First-principles data

Crystal  Symmetry  System  Method  Result
AuAl  P4/nmm  (001) surface, 5.3 Å film  r2SCAN meta-GGA  nearest-neighbor distance averaged over all atoms 2.563 Å; separation of the film's two opposite outermost atomic planes 3.068 Å; minimum nearest-neighbour distance 2.563 Å
Nb5Ir4Pd  P4/mmm, no. 123  (110) facet, 8.0 Å slab  r2SCAN meta-GGA  nearest-neighbor distance averaged over all atoms 2.665 Å; separation of the film's two opposite outermost atomic planes 6.261 Å; minimum nearest-neighbour distance 2.518 Å
BaGdO2  R-3m, no. 166  (11-20) facet, 5.3 Å slab  DFT (PBEsol)  nearest-neighbor distance averaged over all atoms 2.424 Å; separation of the film's two opposite outermost atomic planes 4.407 Å; minimum nearest-neighbour distance 2.286 Å
Cu2SnS3  -  (010) film, about 11 Å thick (on the ordered crystal's own axes), with Se for the outermost S  DFT (PBEsol)  nearest-neighbor distance averaged over all atoms 2.273 Å; thickness between the outermost atoms 10.32 Å; nearest-neighbor distance between a substituted site and the rest of the film 2.340 Å